Computed values

K<sub>3</sub>Cu<sub>2</sub>PdBr<sub>9</sub> (#164) was studied in r2SCAN+U+rVV10, where its interband part of Im ε(ω) at a photon energy of 3 eV equals 0.63 and its interband part of Im ε(ω) at a photon energy of 5 eV equals 1.2.
K2BaBe2F8 (R-3m) was studied in HSE06, where its calculated E<sub>g</sub> equals 9.72 eV.
Within r2SCAN, Na<sub>2</sub>HfReO<sub>6</sub> (#87) is found to have a ⟨q<sub>Bader</sub>⟩(Na) of 0.90 e, a ⟨q<sub>Bader</sub>⟩(Hf) of 2.67 e, a ⟨q<sub>Bader</sub>⟩(Re) of 2.93 e and a ⟨q<sub>Bader</sub>⟩(O) of -1.23 e.
Nb<sub>3</sub>Al<sub>2</sub> (#127) was studied in r2SCAN, where its ω<sub>p</sub> equals 3.57 eV, its r.m.s. Fermi speed equals 4.81 ×10⁵ m/s, its ρ·λ equals 19.1 ×10⁻¹⁶ Ω m², its minimum plasma energy ħω_p equals 2.78 eV, its maximum Drude plasma frequency equals 4.77 eV and its product of bulk resistivity and mean free path (ρ<sub>0λ</sub>) along the optimal axis equals 10.7 ×10⁻¹⁶ Ω m².
Within r2SCAN+rVV10, Rh<sub>3</sub>Te<sub>8</sub> (#148) is found to have a resistivity–mean free path product along the worst axis of 81.9 ×10⁻¹⁶ Ω m².
IrPSe (#61) was studied in r2SCAN, where its electron effective mass along the c axis equals 0.43 m0, its electron effective mass along [100] equals 0.63 m0 and its electron effective mass along [010] equals 0.82 m0.
Within r2SCAN, Y<sub>4</sub>In<sub>5</sub>Ga<sub>2</sub> (#10) is found to have an elastic constant C<sub>11</sub> of 94.3 GPa, an elastic constant C<sub>12</sub> of 46.5 GPa, an elastic constant C<sub>13</sub> of 44.0 GPa, an elastic constant C<sub>22</sub> of 63.8 GPa, an elastic constant C<sub>23</sub> of 63.8 GPa and an elastic constant C<sub>33</sub> of 103 GPa.
Pd<sub>5</sub>Cu<sub>6</sub>Zn (#71) was studied in r2SCAN, where its bare Drude plasma energy equals 5.56 eV, its smallest eigenvalue of the unscreened plasma frequency tensor equals 5.21 eV, its plasmonic quality factor −ε<sub>1</sub>/ε<sub>2</sub> at 633 nm equals 0.53, its opaque-surface solar absorptance α<sub>sol</sub> equals 34 %, its fraction of daylight transmitted by a 10-nm-thick film equals 26 % and its width of the energy range where the principal components of Re ε differ in sign equals 0.00 eV.
Au<sub>8</sub>Ga (#71) was studied in r2SCAN, where its volume-normalized absorption cross section of a small nanosphere in water (400–700 nm) equals 28 μm²/μm³ and its volume-normalized absorption cross section of a small nanosphere in water (700–1350 nm) equals 1.7 μm²/μm³.
Within r2SCAN, Zr<sub>4</sub>GaSnC<sub>2</sub> (#187) is found to have a density of states at the Fermi level with spin-orbit coupling of 0.27 per eV per atom.
Within HSE06, Tl2CdGeTe4 (I-42m) is found to have a calculated smallest direct gap of 0.76 eV, a calculated band gap including spin-orbit coupling of 0.59 eV and a calculated spin-orbit-corrected direct band-gap energy of 0.63 eV.
Within r2SCAN, Ta<sub>5</sub>In (#65) is found to have an average volume per atom of 18.5 Å^3/atom.